First-principles data

A vacancy on the silicon sublattice in garnet-type Ca₃In₂Si₃O₁₂ was studied in r2SCAN with HSE06 band edges (remark: further charges may be stable), where its unpaired electrons (charge +3) equals 1, its unpaired electrons (charge +2) equals 0.00, its unpaired electrons (charge +1) equals 1, its unpaired electrons (charge 0) equals 0.00, its unpaired electrons (charge -3) equals 1 and its unpaired electrons (charge -4) equals 0.00.
Within r2SCAN with HSE06 band edges, V on Zn's site in Y2ZnS4 in Pnma (remark: further charges may be stable) is found to have a unpaired electrons (charge +3) of 0.00, a unpaired electrons (charge +2) of 1, a unpaired electrons (charge +1) of 2, a unpaired electrons (charge 0) of 3 and a unpaired electrons (charge -1) of 4.
Within r2SCAN+rVV10 with HSE06 band edges, a selenium-on-zinc antisite in cubic Cd₃ZnSe₄ (cadmium zinc selenide) in P4̄3m, no. 215 (remark: further charges may be stable) is found to have a unpaired electrons (charge +2) of 0.00, a unpaired electrons (charge +1) of 1, a unpaired electrons (charge 0) of 0.00 and a unpaired electrons (charge -2) of 0.00.
Te vacancy in YAlTeO6 in P-31c was studied in r2SCAN with HSE06 band edges, where its unpaired electrons (charge -5) equals 1 and its unpaired electrons (charge -6) equals 0.00.